Simulation summary

monoclinic Ca3Pt3Ge in C2/m, No. 12 by r²SCAN → lightness in the CIE L*a*b* color space 75, colour parameter a* 1, CIELAB yellow-blue coordinate b* 5, chroma C* 5
triclinic LiC5H3O4N2·H2O in P1, No. 1 by r²SCAN+rVV10 → calculated minimum direct band gap 3.29 eV
triclinic C12H10Br4 in P-1, No. 2 by r²SCAN + SOC → hole-band spin splitting 0.00 meV, linear-in-k valence-band spin-splitting parameter 0.00 eV Å, spin-splitting energy ΔE (CB) 0.00 meV, spin-splitting parameter α of the conduction band 0.00 eV Å
orthorhombic YFe in Cmcm, No. 63 by r²SCAN → density of electronic states at εF 0.75 per eV per atom